The (100) surface of Sr2Ni9Ga (space group Cmmm) was studied in r²SCAN, where its E_surf equals 1.5 J/m^2.
Within r²SCAN, TiTa6Mo5 (space group Cmmm) is found to have an average volume per atom of 17 Å^3/atom.